DFT results

| formula | method | remark | result |
|---|---|---|---|
| amorphous Sb20Si13Te35Se32 | r2SCAN+rVV10 | a learned potential made the glass | density 4.877 g/cm³; Young's modulus 17.4 GPa; mean coordination 2.53; mean bond length 2.608 Å; formation energy -0.146 eV/atom |
| Ga₀.₁₉Ag₀.₀₅Ge₀.₄₂Se₀.₃₄ glass | r2SCAN+rVV10 | a learned potential made the glass | density 5.258 g/cm³; Young's modulus 54.4 GPa; mean coordination 3.71; mean bond length 2.517 Å; formation energy -0.122 eV/atom |
| amorphous Zn64In30Ga6 oxide | r2SCAN+rVV10 | a learned potential made the glass | density 5.915 g/cm³; Young's modulus 90.3 GPa; mean coordination of the cations 4.53; mean bond length 2.038 Å; formation energy -1.63 eV/atom |
| amorphous Zn36In35Si29 oxide | r2SCAN+rVV10 | a learned potential made the glass | density 5.114 g/cm³; Young's modulus 88.4 GPa; mean coordination of the cations 4.68; mean bond length 1.971 Å; formation energy -2.13 eV/atom |
| Si₀.₈₅Sr₀.₁₅O₁.₈₅ glass | a learned potential | - | density 2.552 g/cm³; number density 65.75 atoms/nm³; mean coordination of the cations 4.371 |
| amorphous Al40Sn31Zn29 oxide | r2SCAN+rVV10 | a learned potential made the glass | density 5.053 g/cm³; Young's modulus 125 GPa; mean coordination of the cations 4.85; mean bond length 1.949 Å; formation energy -2.28 eV/atom |
| amorphous Ge35As33Se32 | r2SCAN+rVV10 | a learned potential made the glass | density 4.802 g/cm³; Young's modulus 32.8 GPa; mean coordination 3.05; mean bond length 2.456 Å; formation energy -0.0356 eV/atom |
| Fe₀.₇₆Nb₀.₁₂Ni₀.₁₂ glass | r2SCAN meta-GGA | a learned potential made the glass | density 7.994 g/cm³; mean coordination 12.7; mean bond length 2.632 Å; formation energy 0.120 eV/atom |
| amorphous Al50Ti28Zr22 oxide | r2SCAN+rVV10 | a learned potential made the glass | density 4.092 g/cm³; Young's modulus 148 GPa; mean coordination of the cations 5.42; mean bond length 1.947 Å; formation energy -3.34 eV/atom |
| Hf₀.₅₂Ta₀.₂₇La₀.₂₁O₂.₀₃ glass | r2SCAN+rVV10 | a learned potential made the glass | density 8.231 g/cm³; Young's modulus 113 GPa; mean coordination of the cations 6.39; mean bond length 2.166 Å; formation energy -3.55 eV/atom |
| Al₀.₅₁Si₀.₂₉Ca₀.₂O₁.₅₄₅ glass | r2SCAN+rVV10 | a learned potential made the glass | density 2.808 g/cm³; Young's modulus 92.6 GPa; mean coordination of the cations 4.56; mean bond length 1.919 Å; formation energy -3.19 eV/atom |
| La₀.₄₈Si₀.₄₇Y₀.₀₅O₁.₇₃₅ glass | a learned potential | - | density 4.630 g/cm³; number density 68.03 atoms/nm³; mean coordination of the cations 5.753 |
| Al₀.₃₅Ti₀.₀₇Te₀.₅₈O₁.₈₂₅ glass | r2SCAN+rVV10 | a learned potential made the glass | density 4.736 g/cm³; Young's modulus 58.8 GPa; mean coordination of the cations 4.16; mean bond length 1.880 Å; formation energy -1.91 eV/atom |
| Y₀.₄₁Zr₀.₃₈Hf₀.₂₁O₁.₇₉₅ glass | r2SCAN+rVV10 | a learned potential made the glass | density 6.184 g/cm³; Young's modulus 125 GPa; mean coordination of the cations 6.45; mean bond length 2.203 Å; formation energy -3.76 eV/atom |
| SiSrOxNy glass (Si:Sr = 79:21, O:N = 81:19) | r2SCAN+rVV10 | a learned potential made the glass | density 2.984 g/cm³; Young's modulus 86.7 GPa; mean coordination of the cations 4.57; mean bond length 1.949 Å; formation energy -2.66 eV/atom |
| amorphous Si62Mg18Al12Sr8 oxynitride with 18% N | r2SCAN+rVV10 | a learned potential made the glass | density 2.850 g/cm³; Young's modulus 99.8 GPa; mean coordination of the cations 4.34; mean bond length 1.860 Å; formation energy -2.67 eV/atom |
| amorphous Si90La10 oxide | r2SCAN+rVV10 | a learned potential made the glass | density 2.691 g/cm³; Young's modulus 64.9 GPa; mean coordination of the cations 4.17; mean bond length 1.735 Å; formation energy -3.04 eV/atom |
| Hf₀.₇Al₀.₂₄La₀.₀₆O₁.₈₅ glass | r2SCAN+rVV10 | a learned potential made the glass | density 7.994 g/cm³; Young's modulus 146 GPa; mean coordination of the cations 6.03; mean bond length 2.083 Å; formation energy -3.63 eV/atom |
| Ga₀.₁₁Ge₀.₁₄Se₀.₇₅ glass | r2SCAN+rVV10 | a learned potential made the glass | density 4.324 g/cm³; Young's modulus 16.5 GPa; mean coordination 2.59; formation energy -0.214 eV/atom |
| Ge₀.₃₁As₀.₁₅S₀.₅₄ glass | r2SCAN+rVV10 | a learned potential made the glass | density 3.271 g/cm³; Young's modulus 25.5 GPa; mean coordination 2.75; mean bond length 2.296 Å; formation energy -0.203 eV/atom |
| AlHfOxNy glass (Al:Hf = 56:44, O:N = 50:50) | r2SCAN+rVV10 | a learned potential made the glass | density 6.571 g/cm³; Young's modulus 164 GPa; mean coordination of the cations 4.84; mean bond length 1.989 Å; formation energy -2.42 eV/atom |
| SiOxNy glass (O:N = 71:29) | r2SCAN+rVV10 | a learned potential made the glass | density 2.420 g/cm³; Young's modulus 108 GPa; mean coordination of the cations 3.97; mean bond length 1.663 Å; formation energy -2.28 eV/atom |
| ZrYHfOxNy glass (Zr:Y:Hf = 64:20:16, O:N = 72:28) | r2SCAN+rVV10 | a learned potential made the glass | density 6.142 g/cm³; Young's modulus 142 GPa; mean coordination of the cations 6.12; mean bond length 2.184 Å; formation energy -3.11 eV/atom |
| Al₀.₅₈Si₀.₂₅Ti₀.₁₁La₀.₀₆O₁.₆₈ glass | r2SCAN+rVV10 | a learned potential made the glass | density 3.273 g/cm³; Young's modulus 115 GPa; mean coordination of the cations 4.73; mean bond length 1.857 Å; formation energy -3.18 eV/atom |
| Ca₀.₄Si₀.₃₈Al₀.₂₂O₁.₄₉ glass | r2SCAN+rVV10 | a learned potential made the glass | density 2.759 g/cm³; Young's modulus 77.2 GPa; mean coordination of the cations 4.83; mean bond length 2.035 Å; formation energy -3.22 eV/atom |
| As₀.₁Te₀.₅₆Se₀.₃₄ glass | r2SCAN+rVV10 | a learned potential made the glass | density 5.268 g/cm³; Young's modulus 17.8 GPa; mean coordination 2.26; mean bond length 2.650 Å; formation energy 0.0807 eV/atom |
| Ag₀.₀₅Te₀.₆₆S₀.₂₉ glass | r2SCAN+rVV10 | a learned potential made the glass | density 5.190 g/cm³; Young's modulus 20.4 GPa; mean coordination 2.46; mean bond length 2.670 Å; formation energy 0.118 eV/atom |
| SiMgCaOxNy glass (Si:Mg:Ca = 64:27:9, O:N = 77:23) | r2SCAN+rVV10 | a learned potential made the glass | density 2.780 g/cm³; Young's modulus 110 GPa; mean coordination of the cations 4.38; mean bond length 1.881 Å; formation energy -2.55 eV/atom |
| Ga₀.₂₃Ge₀.₂₈Se₀.₄₉ glass | r2SCAN+rVV10 | a learned potential made the glass | density 4.876 g/cm³; Young's modulus 40.5 GPa; mean coordination 3.25; mean bond length 2.484 Å; formation energy -0.318 eV/atom |
| B₀.₄₄Ca₀.₃Al₀.₂₆O₁.₃₅ glass | r2SCAN+rVV10 | a learned potential made the glass | density 2.683 g/cm³; Young's modulus 78.1 GPa; mean coordination of the cations 4.46; mean bond length 1.930 Å; formation energy -3.01 eV/atom |
| Fe₀.₅₅Co₀.₂₃Hf₀.₁₁P₀.₁₁ glass | r2SCAN meta-GGA | a learned potential made the glass | density 8.829 g/cm³; mean coordination 12.4; mean bond length 2.620 Å; formation energy -0.139 eV/atom |
| Si₀.₇₇Sr₀.₂₃O₁.₇₇ glass | r2SCAN+rVV10 | a learned potential made the glass | density 2.851 g/cm³; Young's modulus 61.7 GPa; mean coordination of the cations 4.61; mean bond length 1.949 Å; formation energy -3.07 eV/atom |